At the r2SCAN level, an O atom (bonded to 2 In and 1 Ga; 3.77 Å from the defect) (the lower in coupling of 2 such) at interstitial H (charge +1; as a hydroxyl; nearest metals Ga at 2.3 Å, In at 2.7 Å, In at 2.8 Å, Ga at 2.8 Å and In at 3.0 Å) in amorphous InGaZnO4 (remark: such values missed their lab check; a learned potential made the glass) shows a ¹⁷O quadrupolar coupling constant C_Q of 5.72 MHz and an EFG asymmetry parameter η of 0.39.